O-O-bond-conserving cleavage of the Si-N bond of Si(OH)₃-NHSi(OH)₃ by anionic HO₂⁻ in water (cluster model of silicon nitride), plus 3 explicit H2O, etchant conc. 1 M, proceeding associatively
functional: r2SCAN-D4/SMD//B3LYP-D4
remark: this method missed its lab check; ωB97M-V's Si-N barriers are far below those from measured etch rates
free energy of activation ΔG_act (25 °C, max. rise from reactants or any prior minimum): 41.2 kJ mol⁻¹
per-bond log10 TST rate (rate in s⁻¹) for 1 M etchant at T = 25 °C: 5.6

reaction of MoOF₄ with SiHCl₃ to form MoO(SiCl₃)F₃ and HF in the gas phase
functional: PBE0-D3(BJ)//ωB97X-D3(BJ) (ωB97X-V for some structures)
remark: not checked against measurements
activation enthalpy ΔH‡ at 298 K for the singlet pathway from isolated reactants: 183.2 kJ mol⁻¹